Computed values

a-InGaZnO$_4$ at a low density of 5.53 g/cm³, 12 O atoms (those within 4 Å of the defect) at an O vacancy (charge +2; the missing O was bonded to 3 In and 1 Ga; nearest metals Ga at 2.1 Å, In at 2.3 Å, In at 2.6 Å, In at 2.6 Å and Ga at 3.3 Å) by r2SCAN (remark: not checked against measurements; a learned potential made the glass; includes a lasting rearrangement of the glass; without the cell's charged background, about 0.2 eV higher per unit of positive charge) -> mean initial-state chemical shift in O 1s binding energy with respect to the same sites in the defect-free host 0.33 eV